Calculated properties

Calculations on LiScAuGa [No. 216] (constrained to the LiScAuAl lattice) with r²SCAN yield a mean distance to the closest neighbouring atom of 2.772 Å and a mean Ga-site bond distance (CN = 8) of 2.772 Å.
Calculations on SbPO2F6 [No. 2] with SevenNet-l3i5+D3(BJ) (machine-learned potential) yield a formation enthalpy of -2.3 eV atom⁻¹.
Calculations on CaMg3H4P4 [No. 3] with MACE-MPA-0 (machine-learned potential) (remark: doubtful: it relaxed to a cell whose proportions differ from the given one's by over 8%; without LO-TO splitting) yield a maximum zone-center phonon frequency (no LO-TO splitting) of 2094 cm⁻¹.
With r²SCAN, we obtain for CsCu2BiCl6 [No. 148] (at 0.5 GPa) a softest optical mode frequency at q = 0 (negative if unstable) of 15.03 cm⁻¹, a mean electronic dielectric constant ε∞ of 3.335, an isotropically averaged refractive index n(λ → ∞) of 1.826 and a linear birefringence (e-ray index minus o-ray index) of -0.299.